HfZrO4 [Pc], Ta on Hf's site next to interstitial H, polar orthorhombic phase, Hf and Zr in alternate (001) planes, charge -1, C1 symmetry
functional: DFT (r2SCAN)
H-Ta bond distance at the defect site: 1.818 Å
net spin magnetic moment: 1 μB